Simulation summary

1. orthorhombic PdCuSn$_8$ in C222, No. 21: DFT (PBE) d$_{max}$ from Cu to its first coordination shell 2.823 Å
2. monoclinic Li$_2$CoMnO$_4$ in P2/c, No. 13: DFT (r2SCAN) total magnetic moment per atom 0.00 μB per atom
3. CaAu2Si2 in I4/mmm: SevenNet-l3i5 (machine-learned potential) (remark: without LO-TO splitting) ω$_{max}$(Γ) 436 cm^-1
4. monoclinic B$_2$Al$_4$PAs$_5$ in Cm, No. 8: MACE-MPA-0 (machine-learned potential) lowest q = 0 optical phonon frequency ν$_{opt}$ (minus sign if imaginary) 76.29 cm^-1